Computed values

Task: estimate the DFT (PBEsol) result for orthorhombic Al₂N₅Sc₃(001) surface [#71] (slab thickness = 15.2 Å).
Answer: mean distance to the nearest neighbour 2.070 Å, distance between the film's outermost nuclei 13.50 Å and shortest distance between two atoms 1.958 Å

Task: estimate the DFT (PBE) result for orthorhombic LaNiSi₂ [#63].
Answer: volume 18 Å³ per atom

Task: estimate the HSE06@PBE result for trigonal Hg₂MgS₃(112̄0) surface [#156] (slab thickness = 6.2 Å).
Answer: computed smallest direct gap 2.337 eV

Task: estimate the r2SCAN+D4 result for wurtzite silicon carbide(101̄0) surface (H-passivated thin film, t = 5.3 Å).
Answer: electron affinity 1.4 eV

Q: What does DFT (PBE) give for orthorhombic AlIn₂N₃ [#36]?
A: The volume is 14 Å³ per atom.

Q: What does PBE+D3 give for InGa2Al2AsP4 [Cm] (remark: doubtful: it includes the strain energy of another functional's geometry)?
A: The formation energy is -0.5 eV per atom.

Task: estimate the DFT (r2SCAN) result for Tl4Se3S [Fmm2].
Answer: mean electron effective mass 0.24 electron masses

Q: What does DFT-LDA give for tetragonal BiO₂Y₂(101) surface [#139] (slab thickness = 3.7 Å)?
A: The computed band gap is 0.0 eV.
In the lab, bulk BiO2Y2 (I4/mmm) shows a band gap of 0 eV (a metal, no gap).

Q: What does r2SCAN+rVV10 give for hexagonal BN (boron nitride) [#187]?
A: The lattice constant a is 2.502 Å, the lattice constant c is 6.449 Å, the density is 2.357 g/cm³, the mean distance to the nearest neighbour is 1.445 Å and the mean spacing of the layers is 3.225 Å.
When BN (P-6m2) is measured, a = 2.504, c = 6.661 Å (α, hexagonal). When BN (cubic, F-43m) is measured, the density is 3.48 g/cm³ (theoretical full density).

Q: What does DFT (PBE) give for the (110) surface of TiNbSi4 [F222] (6.3 Å film)?
A: The mean distance to the nearest neighbour is 2.459 Å, the distance between the film's outermost nuclei is 5.652 Å and the shortest distance between two atoms is 2.391 Å.

Task: estimate the BLYP result for the (11-20) surface of L11 NiCu [R-3m] (6.2 Å film).
Answer: density of states within about 0.2 eV of the Fermi level 1.128 states/eV per atom, spin polarisation near the Fermi level -52.22 % and largest spin moment on one atom 0.524 μB

Task: estimate the MACE-MPA-0 (machine-learned potential) result for orthorhombic As₃Ga₅P₂ [#44].
Answer: shear modulus (Hill average) 40.64 GPa, Young's modulus (Hill average) 103.2 GPa, Poisson's ratio (Hill average) 0.269, Vickers hardness (empirical estimate) 6.137 GPa, longitudinal speed of sound in a polycrystal 5.236 km/s and transverse speed of sound in a polycrystal 2.941 km/s

Task: estimate the PBE0 result for orthorhombic O₈Ti₃Zr [#65].
Answer: computed smallest direct gap 4.350 eV

Task: estimate the DFT (PBEsol) result for a film, in (112̄0) orientation, of GaInN₂ (~8 Å thick, indexed on the ordered crystal's axes, outermost In replaced by Y).
Answer: electron affinity 2.1 eV

Task: estimate the PBE+D4 result for Te incorporated on the P sublattice (Te_{P}) in hexagonal Al₂AsB₂N₂P [#187] (sublattice concentration 1/4) (remark: doubtful: it includes the strain energy of another functional's geometry).
Answer: substitution energy 3.0 eV

Task: estimate the DFT-LDA result for monoclinic O₇Sc₂SiTi(010) surface [#8] (slab thickness = 12.9 Å).
Answer: computed smallest direct gap 3.856 eV

Task: estimate the SCAN result for a neutral K vacancy (V_{K}) in rhombohedral KLaO₂ [#166] (28-atom supercell).
Answer: net spin moment of the cell 1 μB and largest spin moment on one atom 0.092 μB

Q: What does DFT (PBEsol) give for hexagonal Ag₂Au₃Eu [#191] (remark: doubtful)?
A: The density of states within about 0.4 eV of the Fermi level is 0.990 states/eV per atom and the spin polarisation near the Fermi level is 59.66 %.

Q: What does DFT (PBE) give for triclinic Al₁₂Mo₂TiW [#2]?
A: The volume is 15 Å³ per atom.

Task: estimate the DFT (r2SCAN) result for InGaAl2O6 [Cm] (remark: doubtful: it includes the strain energy of another functional's geometry).
Answer: formation energy -2.6 eV per atom

Q: What does PW91 give for the (111) surface of δ-TiH2 [Fm-3m] (12.8 Å film)?
A: The density of states within about 0.2 eV of the Fermi level is 0.722 states/eV per atom.

Q: What does DFT-LDA give for neutral antisite C on the Si sublattice (C_{Si}) (site 3 of 4) in rhombohedral C₅Si₄Sn [#160] (supercell size: 40 atoms, reference: pure elements) (remark: doubtful: it includes the strain energy of another functional's geometry)?
A: The formation energy is 4.5 eV.

Task: estimate the DFT-LDA result for Al incorporated on the Pb sublattice (Al_{Pb}) in antifluorite magnesium plumbide (12.5% Al doping).
Answer: density of states within about 0.4 eV of the Fermi level 0.166 states/eV per atom

Q: What does DFT (PBE) give for trigonal CdHgS₄Zn₂ [#156]?
A: The formation energy is -0.6 eV per atom.

Task: estimate the DFT (PBE) result for orthorhombic HfNiSi₂ [#31].
Answer: volume 14 Å³ per atom

Q: What does DFT (PBE) give for a neutral I vacancy in CsCl-type CsI [Pm-3m] (32-atom cell)?
A: The mean outward shift of the defect site's first shell of neighbours is 0.013 Å and the largest shift of a host atom is 0.034 Å.

Task: estimate the hybrid DFT (HSE06) result for a neutral Al-on-Sc antisite in Sc3AlN4 [P-43m] (32-atom cell).
Answer: computed widest gap near the Fermi level 3.702 eV and computed gap between filled and empty levels 3.702 eV

Q: What does DFT-LDA give for a 2D slab of hexagonal InS (indium monosulfide) [#194] (2-layer-thick film)?
A: The electron affinity is 4.9 eV.

Task: estimate the PBEsol+D3(BJ) result for the (0001) face of 4H diamond (carbon) [#194] (H-passivated thin film, t = 4.1 Å) (remark: doubtful).
Answer: computed band gap 4.5 eV
Measurements on bulk C (diamond, Fd-3m) find a band gap of 5.5 eV (300 K).

Task: estimate the hybrid DFT (HSE06) result for triclinic Hf₂N₈Si₃Zr [#1].
Answer: computed widest gap near the Fermi level 3.861 eV and computed gap between filled and empty levels 3.861 eV

Task: estimate the MACE-MPA-0+D3(BJ) (machine-learned potential) result for rhombohedral In₂SeTe [#160] (remark: without LO-TO splitting).
Answer: highest zone-center phonon frequency 201 cm⁻¹

Task: estimate the DFT (r2SCAN) result for trigonal AlAsGaN(112̄0) surface [#156] (slab thickness = 3.6 Å) (remark: doubtful: it includes the strain energy of another functional's geometry).
Answer: surface energy 0.2 J/m²